Task: estimate the r2SCAN+SOC result for Lu8O8H7F (R3m) (at 20 GPa).
Answer: cell volume per atom 10.4 Å³/atom